| crystal | space group | system | method | remark | result | lab value |
|---|---|---|---|---|---|---|
| Ti3NiSi8 | Cmmm | - | DFT (PBEsol) | - | density 3.866 g/cm3; mean distance to the closest neighbouring atom 2.488 Å; a 6.861 Å; b-axis length 15.12 Å; c-axis lattice parameter 3.536 Å; mean Ti-site bond distance (CN = 8) 2.596 Å | - |
| FeSi-type CrSi | - | +2% biaxial strain in the (001) plane | DFT (PBEsol) | - | density 5.474 g/cm3; mean distance to the closest neighbouring atom 2.309 Å; shortest Cr–neighbor distance in the first coordination shell 2.309 Å; longest Cr–neighbour distance in the first coordination sphere 2.851 Å; lattice strain perpendicular to the (001) planes -1.202 % | unstrained CrSi (cubic, P213): density 5.43 g/cm³ (theoretical density) |
| trigonal Hg2MgTe3 | P3m1 | - | DFT (PBEsol) | - | density 6.536 g/cm3; mean distance to the closest neighbouring atom 2.808 Å; a 4.597 Å; c-axis lattice parameter 22.45 Å; mean Hg-site bond distance (CN = 4) 2.820 Å | - |
| trigonal AlGaInAs3 | P3m1 | - | DFT (PBE) | - | density 4.721 g/cm3; mean distance to the closest neighbouring atom 2.518 Å; a 4.152 Å; c-axis lattice parameter 20.56 Å; mean As-site bond distance (CN = 4) 2.553 Å | - |
| Co2IrSi6 | P-3m1 | - | DFT (PBEsol) | - | density 6.599 g/cm3; mean distance to the closest neighbouring atom 2.296 Å; a 3.830 Å; c-axis lattice parameter 9.481 Å; mean Ir-site bond distance (CN = 8) 2.442 Å | - |
| monoclinic ordered In0.5Ga0.5As0.25P0.25Sb0.5 | Pm | - | DFT (PBE) | - | density 5.135 g/cm3; mean distance to the closest neighbouring atom 2.570 Å; a 7.534 Å; b-axis length 4.344 Å; c-axis lattice parameter 7.546 Å; β (conventional cell) 109.8 ° | - |
| orthorhombic Zr4O7Se | Pmm2 | - | DFT (PBEsol) | - | density 5.710 g/cm3; mean distance to the closest neighbouring atom 2.086 Å; a 3.490 Å; b-axis length 3.753 Å; c-axis lattice parameter 12.34 Å; mean Se-site bond distance (CN = 2) 2.562 Å | - |
| hexagonal ZnO | P63/mmc | - | rev-vdW-DF2 | doubtful | density 4.676 g/cm3; c-axis lattice parameter 6.229 Å | ZnO (zincite, P63mc): density 5.606 g/cm³ |
| PbTi2HfO6 | R32 | - | DFT (PBE) | - | density 7.929 g/cm3; mean distance to the closest neighbouring atom 2.035 Å; a 5.630 Å; c-axis lattice parameter 13.21 Å; mean Pb-site bond distance (CN = 3) 2.440 Å | - |
| trigonal Zn2CuO3 | P3m1 | - | DFT (PBE) | - | density 5.510 g/cm3; mean distance to the closest neighbouring atom 1.980 Å; a 3.252 Å; c-axis lattice parameter 7.974 Å; mean Cu-site bond distance (CN = 4) 1.988 Å | - |
| monoclinic Ni3PtSiGe3 | Pm | - | r2SCAN meta-GGA | - | density 9.305 g/cm3; mean distance to the closest neighbouring atom 2.354 Å; a 5.368 Å; b-axis length 3.481 Å; c-axis lattice parameter 5.894 Å; β (conventional cell) 90.11 ° | - |
| magnesiochromite (Cr2MgO4) | - | - | DFT (PBEsol) | not the ground state | density 4.422 g/cm3; mean distance to the closest neighbouring atom 1.980 Å; a 8.328 Å; mean Cr-site bond distance (CN = 6) 1.987 Å | density 4.429 g/cm³ (spinel), a = 8.333 Å (picrochromite, spinel, 299 K, X-ray diffraction) |